Simulation summary

* α-cristobalite SiO2(101) with 4.9 single silanols per nm², surface O atom (bonded to H and Si, and to Al of the adsorbate; donating an H bond to O; 0.1 Å below the adsorbate-free surface's top heavy atom) beside intact adsorbed AlMeCl2, coverage 0.61 per nm²: r2SCAN+rVV10 bond length O-H 0.99 Å, bond length O-Si 1.69 Å, bond length O-Al (to the adsorbate) 1.89 Å, hydrogen-bond length from H to its acceptor (donated to O) 1.94 Å
* hydroxylated α-Al2O3(0001), with 15.3 bridging OH per nm², surface O atom (bonded to H and 2 Al, and to Al of the adsorbate; donating 2 H bonds to O; level with the adsorbate-free surface's top heavy atom) beside intact adsorbed AlMe, coverage 0.73 per nm²: r2SCAN+rVV10 (remark: at best metastable, as a reacted form is lower; a bond of the surface opens) bond length O-H 0.98 Å, shortest bond length O-Al 1.85 Å, longest bond length O-Al 2.03 Å, bond length O-Al (to the adsorbate) 2.05 Å, shortest hydrogen-bond length from H to its acceptor (donated to O) 2.02 Å